Computed values

Q: What does LC-ωPBE-D3(BJ)/SMD//B3LYP-D4 give for the aqueous oxidation of the Si-Si bond of Si(OH)3-SiH2PH2 (a cluster model of phosphorus-doped silicon) by peracetic acid (3 further explicit waters, etchant at 1 mol/L, multistep oxidation) (remark: this method missed its lab check)?
A: The largest free energy barrier at 25 °C measured from the reactants or any preceding minimum is 89.3 kJ/mol and the log10 of the per-bond transition state theory rate in s⁻¹ at 25 °C in 1 M etchant is -2.8.

Q: What does HSE give for interstitial H near the interface of SiO2 on relaxed Si0.25Ge0.75(001) (0.4 Å inside the Si0.25Ge0.75 from interface no. 1, bonded to 2 Si for the +1 charge state, to 1 Si for the -1 charge state) (remark: one site in one model; shallow levels aren't counted; its rebonding leaves an atom further out short of a bond)?
A: The most stable defect charge state with the Fermi energy at the valence-band maximum of Si0.25Ge0.75 is 1 e and the q (E_F at Si0.25Ge0.75 CBM) is -1 e.

Q: What does HSE give for Sc on Al's site next to Zr on Al's site in wurtzite AlN (P63mc) (charge 0, spin 1/2, about C1 symmetry, nucleus: Sc with 4 N at 2.05 to 2.10 Å, part of the defect, 3.02 Å from the atom with the most spin) (remark: transition-metal guests' couplings missed their lab check; the orbital term is left out, and may be large)?
A: The A(⁴⁵Sc) principal value of smallest magnitude is -6.49 MHz, the ⁴⁵Sc A-tensor principal component of intermediate magnitude is -22.4 MHz, the eigenvalue of the hyperfine matrix A(⁴⁵Sc) with the largest absolute value is 72.5 MHz and the core spin-polarisation part of the isotropic HFCC of scandium-45 is -34.4 MHz.

Task: estimate the rev-vdW-DF2 result for an ordered monolayer of the alcohol C8H18O (R-OH → RO* + ½ H2, R = octyl) on bare Ni(111) (3.85 molecules per nm², 1 per cell) (remark: this kind of calculation missed its lab check; such changes were mostly too negative).
Answer: ΔΦ -1.93 eV

Q: What does r²SCAN give for Sc at the coincidence interface of Mo(110) with Al-terminated α-Al2O3(0001) (one solute atom per 0.77 nm², matched at 11:4 surface cells, rotated by 7.1°, Al2O3 strained by 2.4% and -3.9%) (remark: not checked against measurements; an idealized interface, with no sites tried inside the Al2O3; the cell's two interfaces act on each other across the thin layer)?
A: The E_seg,min (from a bulk Mo substitutional site, negative if bound) is -2.74 eV.

Task: estimate the optB88-vdW on rev-vdW-DF2 geometries result for an ordered monolayer of the alcohol C10H5F17O (R-OH → RO* + ½ H2, R = 1H,1H,2H,2H-perfluorodecyl) on pristine RuAl(110) (3.19 molecules/nm², 2 per cell) (remark: not checked against measurements; r2SCAN+rVV10's magnetism here may be an artefact; noisy by about 0.05 eV).
Answer: work function of the bare surface 4.92 eV

Task: estimate the harmonic transition-state theory on optB88-vdW//rev-vdW-DF2 result for CF3C(O)CC(CF3)O(ads) → CF2C(O)CC(CF3)O(ads) + F(ads) on Al/Cu-terminated θ-CuAl2(101) (remark: the same calculation in rev-vdW-DF2 missed its lab check on barriers).
Answer: log10 of the forward rate constant in s⁻¹ at 200 °C 10.7, log10 of the forward rate constant in s⁻¹ at 300 °C 11.1, log10 of the forward rate constant in s⁻¹ at 400 °C 11.3 and lg(k_rev/s⁻¹) at 300 °C, site-normalised, unit coverages -2.4

Q: What does r²SCAN give for Ti solute atom at an Re lattice site near the I2 SF on (0001) of rhenium (P6_3/mmc) (remark: this method missed its lab check)?
A: The Δγ per 1% of sites (dilute random solution estimate) is -37.0 mJ/m².

Q: What does HSE give for wurtzite-type Zn0.67Mg0.33O containing Ge at 4.17% of cation sites and charge-balancing cation vacancies at 4.17% of cation sites (cell and ions relaxed to zero stress, one Zn28Mg16Ge2O48 SQS cell, single ferroelectric domain) (remark: the same calculation in r2SCAN+rVV10 missed its lab check)?
A: The piezoelectric strain constant d33 is 14.8 pm/V, the piezoelectric strain constant d31 is -6.0 pm/V, the piezoelectric strain constant d15 is -8.5 pm/V and the d33,f piezo coefficient of a clamped thin film (c-axis direction) is 8.50 pm/V.

Task: estimate the HSE result for an O vacancy with added 2 H near the interface of HfO2 on Ge(001) (0.4 Å into the amorphous HfO2 from interface 1, the upper (001) face of Ge against HfO2) (remark: one site in one model; its rebonding leaves an atom further out short of a bond; this method missed its lab check).
Answer: isotropic part of the 73Ge hyperfine tensor at the atom with the largest spin, charge state -1 -378.7 MHz

Task: estimate the HSE06 ΔSCF on r2SCAN geometries result for an arsenic–zinc defect pair (As_{N}–Zn_{Ga}) in wurtzite gallium(III) nitride (charge +1, atom: Ga with 3 N at 1.91 to 1.94 Å and 1 As at 2.30 Å, 2.3 Å from the defect) (remark: such values missed their lab check, which had only other elements; the ground state's spin is unsure).
Answer: E_B(Ga 2p) − E_B(Ga 2p, perfect crystal) 0.48 eV

Task: estimate the HSE result for an interstitial nitrogen atom (N_{i}) in zircon-type ZrSiO4 (at the global minimum of its migration energy profile) (remark: a rival form or path lies close; not checked against measurements).
Answer: minimum principal component of the elastic dipole tensor, charge state -3, Fermi level at the valence band maximum (positive for expansion) 5.1 eV, intermediate principal component of the defect elastic dipole in charge state -3, Fermi energy at the valence-band maximum, positive for a defect that expands the host 7.5 eV and elastic dipole tensor, max. principal value (q = -3, E_F at VBM, > 0 for expansion) 19.7 eV